{"compound": "gallium phosphide GaP", "system": "Ta_Ga center, charge 0, spin 1, about Td symmetry, nucleus: Ga with 4 P at 2.36 Å, 7.72 Å from the atom with the most spin, mean of 12 alike", "method": "DD-PBE0 on HSE06 geometries", "integrated spin magnetization in the atom's Voronoi volume [electrons]": 0.002}
{"compound": "In_i point defect near the interface of a-Al2O3 on a-InGa3Zn2O8", "system": "3.8 Å into the amorphous InGa3Zn2O8 from interface 1, bonded to 5 O at charge +3", "method": "TASK", "remark": "one site in one model; shallow levels aren't counted; includes a wider rearrangement of the stack; the defect moves or rebonds away from this site", "stable charge state across the a-InGa3Zn2O8 band gap [e]": 3}
{"compound": "gas-phase dissociative ionization e⁻ + SeH(NEt2) → Se(NEt2)⁺ + H + 2 e⁻", "method": "PBE0-D3(BJ)//ωB97X-D3(BJ)", "remark": "not checked against measurements", "minimum energy thermochemically required for the reaction at 0 K [eV]": 10.12}
{"compound": "hafnium zirconium oxide HfZrO4", "space_group": "Pc", "system": "(H_i–La_Zr) defect complex, polar orthorhombic phase, Hf and Zr in alternate (001) planes, charge -1, spin 1/2, about C1 symmetry, nucleus: Zr with 7 O at 2.08 to 2.21 Å, 3.29 Å from the atom with the most spin", "method": "DD-PBE0 on HSE06 geometries", "remark": "this charge is never the stable one", "integrated spin magnetization in the atom's Voronoi volume [electrons]": 0.119}
{"compound": "amorphous In-Zn-O with In:Zn = 2:1", "system": "O atom (bonded to 2 In and 2 Zn; 2.19 Å from the defect) at interstitial H (charge -1; as a hydroxyl; nearest metals Zn at 2.5 Å, Zn at 2.6 Å, Zn at 2.6 Å, In at 2.7 Å and In at 2.8 Å)", "method": "HSE06 on r2SCAN geometries", "remark": "such values missed their lab check; a learned potential made the glass; it may ionize in a larger cell; metals trap two of the electrons, and in HSE06 such forms are almost never as stable as charge +1; the sign means little, as η is near 1", "¹⁷O NMR quadrupolar coupling parameter C_Q [MHz]": -3.22}
{"compound": "Ga_Ti in a-Ti38B25N37", "system": "averaged over sites", "method": "r²SCAN", "remark": "not checked against measurements; a learned potential made the glass", "E_sub with μ_Ga and μ_Ti set to the bulk elements [eV]": 3.42}
{"compound": "wurtzite ZnO:Ce with 2.08% cation-site substitution and 2.08% of cation sites vacant for charge compensation", "system": "no applied stress, one SQS realization with cell contents Zn46CeO48, uniformly poled (one domain)", "method": "DFT-LDA", "remark": "the same calculation in r2SCAN+rVV10 missed its lab check", "d33 [pm/V]": 11.6, "d31 [pm/V]": -5.6, "d15 [pm/V]": -11.2, "effective d33,f of a film clamped by its substrate, along c [pm/V]": 6.19}
{"compound": "rutile TiO2", "system": "Os_Ti center, net spin moment: 1 μB for charge +3, 2 μB for charge +2", "method": "r²SCAN", "remark": "depends on the cell's size; such values missed their lab check", "photoluminescence linewidth at 0 K for recombination of a conduction-band electron with the defect in charge state +3 [eV]": 0.46}
{"compound": "zinc-blende ZnS", "system": "Si diffusing interstitially, path: the lowest for long-range travel, charge 0", "method": "r²SCAN", "remark": "a rival form or path lies close; not checked against measurements", "migration volume (positive if pressure raises the barrier) [Å3]": -2.1, "strain derivative of the migration barrier for biaxial strain in the (001) plane (tensile positive), minimum over orientations [meV/%]": -1, "highest slope of migration energy vs. tensile biaxial strain in the (001) plane among hop orientations [meV/%]": 28, "min. dE_m/dε over orientations (uniaxial stress ∥ [110], tensile ε > 0) [meV/%]": -38, "(∂E_m/∂ε)_max over orientations, uniaxial stress along [110], tension positive [meV/%]": 66}
{"compound": "a single Hf adatom on Pt(111)", "method": "RPBE", "remark": "the same calculation in r2SCAN+rVV10 missed its lab check on metal adatoms", "adsorption energy relative to the free atom (negative = bound) [eV]": -7.468}
{"compound": "amorphous Ru50Ti50 with one added Pt atom", "system": "starting positions at the largest voids, after relaxation, mean over sites", "method": "RPBE on r2SCAN geometries", "remark": "not checked against measurements; a learned potential made the glass", "dissolution energy at the saddle point of the lowest-barrier hop, relative to bulk Pt [eV]": 0.21}
{"compound": "amorphous phase of In-Ga-Zn-O with 3:2:1 cation stoichiometry", "system": "O atom (bonded to 2 In and 1 Ga; 3.29 Å from the defect) at interstitial H (charge -1; as a hydroxyl; nearest metals In at 2.6 Å, Zn at 2.6 Å, In at 2.7 Å, Ga at 2.8 Å and Ga at 3.0 Å)", "method": "HSE06 on r2SCAN geometries", "remark": "such values missed their lab check; a learned potential made the glass; it may ionize in a larger cell; metals trap two of the electrons, and in HSE06 such forms are almost never as stable as charge +1", "¹⁷O NMR quadrupolar coupling parameter C_Q [MHz]": 5.00}
{"compound": "LiF surface with (100) orientation", "system": "ligand transfer F* + SiI4 → I* + SiFI3, which hands I to a top Li atom (originally bonded to 5 F), surface area of 1.18 nm² per cell", "method": "r2SCAN+rVV10", "remark": "not checked against measurements; the product has a lower form", "overall reaction energy, separated reactants to separated products [eV]": 1.19, "desorption energy of the volatile product [eV]": 0.86}
{"compound": "fluorinated monoclinic HfO2(-111), with 18.3 F per nm²", "system": "F atom (bonded to Mo; F-Mo 1.82 Å; one of 4 alike) of intact adsorbed MoF6, coverage 0.76 per nm²", "method": "HSE06 ΔSCF on r2SCAN+rVV10 geometries", "remark": "not checked against measurements; the surface is metastable, as it has a lower form; a bond of the surface opens; less sure, as electrons probably drifted into a level that the hole pulls down", "F 1s core-electron binding energy shift (ΔCEBE) relative to F bound to Mo in an isolated MoF6 molecule [eV]": 0.00}
{"compound": "4H-SiC", "system": "(C_i–Ti_Si) defect complex, 4H polytype, charge +1, spin 1/2, on the quasi-cubic site of Si, about Cs symmetry, nucleus: Ti with 6 C at 1.98 to 2.59 Å, part of the defect, 2.31 Å from the atom with the most spin", "method": "PBEsol on HSE06 geometries", "remark": "this charge is never the stable one", "integrated spin magnetization in the atom's Voronoi volume [electrons]": 0.275}
{"compound": "the reaction RhCl(CO)2* → RhCl(CO)* + CO* on Rh(100)", "method": "rev-vdW-DF2", "remark": "it probably has a faster way to split", "d_TS(Rh-C), breaking bond [angstrom]": 2.43, "imaginary frequency of the transition state (magnitude, rigid slab) [cm-1]": 127, "q_Bader(ads) at the TS [e]": -0.56, "ZPE(TS) − ZPE(reactant state) [eV]": -0.01}
{"compound": "Ti at the Σ19 (331)[1-10] symmetric tilt CSL boundary in fcc Cu", "system": "substitutional at Cu site, 3.59 solute atoms/nm²", "method": "PBEsol + Landauer transport", "remark": "the same calculation in r2SCAN missed its lab check on pure metals' clean boundaries; may not be converged", "solute-induced increase in specific grain boundary resistance [fΩ m²]": 0.28, "specific resistance [fΩ m²]": 0.532, "average electron reflection coefficient [%]": 38.1, "area-normalized Landauer conductance [×10¹⁵ S/m²]": 0.7165}
{"compound": "amorphous Ga-Zn-O with Ga:Zn = 1:1", "system": "Zn atom (with a share of the trapped electrons; neighbours O at 1.94, 1.94 and 2.03 Å; nearest metal Ga at 2.36 Å; 5.75 Å from the defect) at interstitial H (charge -1; as a hydroxyl; nearest metals Ga at 2.4 Å, Zn at 2.5 Å, Zn at 2.5 Å, Ga at 2.8 Å and Ga at 3.0 Å)", "method": "r²SCAN", "remark": "a learned potential made the glass; metals trap two of the electrons", "Δn_s in the atomic sphere relative to the same atom without the defect": 0.06}
{"compound": "unmodified iridium (111)", "system": "ordered monolayer of the carboxylic acid C8H8O2 (R-COOH → RCOO* + ½ H2, R = benzyl), 5.24 molecules/nm², 2 per cell", "method": "rev-vdW-DF2", "average number of bonds between adsorbate and surface, N_b [per molecule]": 2, "avg. bond length, adsorbate O to substrate Ir [angstrom]": 2.11}
{"compound": "ligand-exchange pathway from WO(C2H5)F3 + Zn(C2H5)2 to WO(C2H5)2F2 + Zn(C2H5)F in the gas phase", "method": "PBE0-D3(BJ)//ωB97X-D3(BJ)", "remark": "not checked against measurements", "molar reaction enthalpy Δ_rH at T = 298 K [kJ mol⁻¹]": 20.0}
{"compound": "amorphous phase of In-Ga-Zn-O with 10:1:1 cation stoichiometry", "system": "O atom (bonded to 2 In and 1 Ga at 1.80 to 2.12 Å), defect-free quenched configuration #6", "method": "HSE06 on r2SCAN geometries", "remark": "such values missed their lab check; a learned potential made the glass", "¹⁷O NMR quadrupolar coupling parameter C_Q [MHz]": 5.16}
{"compound": "Ni-site W at the Σ11 symmetric tilt grain boundary with (113) boundary plane and [1-10] tilt axis in fluorite NiSi2", "system": "substitutional at the most compressed Ni site, one solute per 0.72 nm²", "method": "r²SCAN", "remark": "not checked against measurements", "solute segregation energy, referenced to a substitutional site in bulk NiSi2 (negative values favour segregation) [eV]": 0.47}
{"compound": "amorphous phase of In-Ga-Zn-O with 2:1:2 cation stoichiometry", "system": "O atom (bonded to 3 In and 1 Zn; 3.07 Å from the defect) at interstitial H (charge -1; as a hydroxyl; nearest metals In at 2.6 Å, Zn at 2.6 Å, Zn at 2.6 Å, In at 2.7 Å and In at 2.8 Å)", "method": "LAK on r2SCAN geometries", "remark": "such values missed their lab check; a learned potential made the glass; it may ionize in a larger cell; metals trap two of the electrons, and in HSE06 such forms are almost never as stable as charge +1", "¹⁷O NMR quadrupolar coupling parameter C_Q [MHz]": -2.44}
{"compound": "a Si vacancy near the interface of Si4O5N2 on Si(001)", "system": "7.7 Å into the Si from interface 1, at a site bonded to 4 Si", "method": "r²SCAN", "remark": "one site in one model; shallow levels aren't counted; a broken-symmetry spin state", "q(E_F = E_VBM), Si [e]": 0.00, "defect charge state with the Fermi level at the Si conduction band edge [e]": -1}